DFT results

Formula; Symmetry; System; Functional; Remark; Result
ruthenium; P6₃/mmc; free-standing 0.64 nm thick (0001) film, 3-atomic-layer slab, ordered O adsorption on the top side at a coverage of 7.9 × 10¹⁴ atoms/cm², conduction along [11̄00] at 300 K; RPBE on rescaled r2SCAN geometries; not checked against measurements; "ballistic conductance per unit width at E − EF = -0.2 eV 11.1 G₀/nm; ballistic conductance per unit width at E − EF = -0.1 eV 11.2 G₀/nm; ballistic conductance per unit width at E − EF = +0.1 eV 11.2 G₀/nm; ballistic conductance per unit width at E − EF = +0.2 eV 10.2 G₀/nm"
Mo(110) (clean); -; band of the symmetric C-H stretch of CH2 bonded to C and S (one mode per cell) at the reacting site after the step EtSH → SEt* + H* (EtSH dissociates at a bond to H), 1.1 nm² surface cell; GGA-PBEsol; "such values missed their lab check in r2SCAN+rVV10; the product may have lower forms"; harmonic frequency 2976 1/cm
InGaZnO₄ in the amorphous phase; -; O atom (bonded to 2 In, 1 Ga and 1 Zn at 1.86 to 2.27 Å), sample 1, generated by quenching, no defect introduced; r2SCAN with semicore states; "such values missed their lab check; a learned potential made the glass"; nuclear quadrupole coupling constant C_Q of ¹⁷O 1.75 MHz
the gas-phase dissociative electron attachment e⁻ + RhF4 → RhF3⁻ + F; -; -; ωB97M-V//ωB97X-D3(BJ); "not checked against measurements; a ground state's spin is unsure"; 0 K thermochemical limit for the reaction -1.18 eV
amorphous InGaZnO_x (In/Ga/Zn molar ratio 5/1/6); -; "O atom (bonded to 2 In and 1 Zn; to 2 In and 2 Zn without the defect; 3.75 Å from the defect) at an O vacancy holding one H (charge +1; as H on metal; the missing O was bonded to 2 In and 2 Zn; nearest metals Zn at 2.0 Å, In at 2.2 Å, Zn at 2.2 Å, In at 2.3 Å and Ga at 3.7 Å)"; r²SCAN; "such values missed their lab check; a learned potential made the glass"; "nuclear quadrupole coupling constant C_Q of ¹⁷O 5.30 MHz; quadrupole asymmetry parameter η 0.37"
diamond cubic Si; Fd-3m; Sr on Si's site; HSE; a charge may not be stable; lowest stable charge state -2 e
vacancy-compensated Sc-doped Pca2₁ Hf₀.₅Zr₀.₅O₂, Sc on 6.25% of cation sites and vacancies on 1.56% of O sites; -; (001)-oriented film, ε = +1% (biaxial), one Hf₁₅Zr₁₅Sc₂O₆₃ special quasirandom structure, monodomain, x1 along the long cell axis, x3 along P referenced to fluorite; GGA-PBEsol; not checked against measurements; "elastic tensor component C44 78 GPa; elastic tensor component C55 74 GPa; elastic tensor component C66 106 GPa"
α-cristobalite SiO2(101) with 4.9 single silanols per nm²; -; band of the torsion of OH bonded to Si (2 modes per cell) at the reacting site before the step Hf-O-H* + SiCl4 → Hf-O-SiCl3* + HCl (earlier: HfCl4 binds at O-H and loses Cl as HCl, then H2O replaces the grafted group's Cl with OH, releasing HCl (three times)), 1.6 nm² cell; GGA-PBEsol; such values missed their lab check in r2SCAN+rVV10; harmonic vibrational frequency (intensity-weighted average) 869 1/cm
amorphous InGaZnO_x (In/Ga/Zn molar ratio 4/1/1); -; "Ga atom (bonded to 5 O; 3.84 Å from the defect) at an O vacancy holding two H (charge 0; as two H on metals; the missing O was bonded to 2 In, 1 Ga and 1 Zn; nearest metals Ga at 2.0 Å, In at 2.4 Å, Zn at 2.4 Å, In at 2.5 Å and In at 3.2 Å)"; r²SCAN; "not checked against measurements; a learned potential made the glass; with the core hole its sign may differ"; "initial-state ΔBE(Ga 1s) vs. the Ga mean in the defect-free film -0.07 eV; Ga 1s binding energy shift without final-state effects, relative to the same atom in the absence of the defect 0.01 eV"
α-aluminum oxide; -; silicon–vacancy complex (Si_Al–V_O), charge -1, atom: Si with 2 O at 1.84 to 1.87 Å and 1 Al at 2.34 Å, part of the defect; PBEsol ΔSCF on r2SCAN geometries; "such values missed their lab check; the frozen core may make Si's shifts 10 to 20% too large"; Si 2p core-level binding energy shift relative to substitutional Si on the Al site in charge state +1 -4.19 eV
polar orthorhombic (Pca21) HfO2 with Sc on 12.5% of the cation sites and compensating vacancies on 3.12% of the O sites; -; (111) film at 0% biaxial strain, one quasi-random Hf28Sc4O62 cell, single domain, axis 1 the long one and 3 along the polarization as counted from fluorite; DFT-LDA; not checked against measurements; "elastic tensor component C44 78 GPa; elastic tensor component C55 77 GPa; elastic tensor component C66 115 GPa"
H₂O adsorbed on amorphous HfO₂ with 6.7 F per nm²; -; non-dissociative adsorption, θ = 0.84 nm⁻²; r2SCAN+rVV10; "not checked against measurements; one small patch, and a learned potential made the glass; the surface is metastable, as it has a lower form; a bond of the surface opens"; E_slab+ads − E_slab − E_ads,free -1.36 eV